At the r²SCAN+rVV10 level, the etch step *GaF + HF(g) → *GaF-F + H (on 1 O), where F is shared with Ga (HF splitting its H-F bond; once the site has reacted with 1 HF) on β-Ga2O3(010) surface without terminating groups (1.37 nm² cell) (remark: the molecule first splits at other atoms; the saddle covers only a later part of the step; the surface is metastable, as it has a lower form; charges from the smooth valence density) shows a total Bader charge of the atoms that came from the gas (at the transition state) of -0.06 e.